DFT (r2SCAN) gives Y$_{2}$FeSi (space group No. 38) a L* of 76, an a* value of -5, a yellowness (b*) of 2 and a C* value in CIELAB color space of 5.
DFT (r2SCAN) gives SrAlSi (space group P-6m2) a R(450 nm) of 41 %, a R(550 nm) of 38 %, a R(633 nm) of 29 % and a R(650 nm) of 27 %.
hybrid DFT (HSE06) gives Rb2Li2P2Se6 (space group C2/m) a calculated minimum vertical gap between the valence and conduction bands of 2.31 eV and a calculated band gap including spin-orbit coupling of 2.26 eV.
r2SCAN+rVV10 predicts that Rb2ThBr4Cl2 (space group C2/m) has a volume of 35.0 Å³/atom.
r2SCAN+rVV10 predicts that SnON (space group No. 12) has an avg. Bader charge (Sn) of 1.36 e, an avg. Bader charge (O) of -1.33 e and an avg. Bader charge (N) of -0.03 e.
DFT (r2SCAN) gives ScIrGaAl$_{4}$ (space group No. 123) a shear modulus of 71.5 GPa, an elastic modulus (E) of 177 GPa, a lateral contraction ratio ν of 0.24, a mass per unit volume of 5.83 g/cm3, an inverse volume compressibility of 113 GPa and a universal anisotropy factor A$_{U}$ of 0.34.
DFT (r2SCAN) predicts that Mg3Zn2Al (space group Fd-3m) has an unscreened free-electron (Drude) plasma energy of 4.83 eV, a lowest plasmon energy of 12.28 eV, a localised surface plasmon Q factor (−ε$_{1}$/ε$_{2}$) for 633 nm light of 1.1, a solar absorptance α$_{s}$ (opaque) of 19 %, a VLT (10 nm film) of 13 % and an average interband ε₂ between 800 and 2500 nm of 79.
DFT (r2SCAN) gives Ba$_{4}$CaPa$_{3}$O$_{12}$ (space group No. 229) a total DOS at the Fermi energy calculated with SOC of 0.66 per eV per atom.
DFT (r2SCAN) gives Fe$_{3}$GaN (space group No. 166) a density of electronic states at ε$_{F}$ of 0.19 per eV per atom.
DFT (r2SCAN) predicts that MgMoRh6 (space group P4/mmm) has a volume-normalized absorption cross section of a small nanosphere in water (400–700 nm) of 6.9 μm²/μm³ and a volume-normalized absorption cross section of a small nanosphere in water (700–1350 nm) of 2.5 μm²/μm³.
DFT (r2SCAN) gives Ba$_{2}$PtGa$_{3}$ (space group No. 69) an imaginary part of the interband dielectric function at 3 eV of 5.7 and an imaginary part of the interband dielectric function at 5 eV of 5.2.
DFT (r2SCAN) predicts that Yb$_{2}$Os$_{2}$O$_{7}$ (space group No. 74) has a total DOS at the Fermi energy calculated with SOC of 0.88 per eV per atom.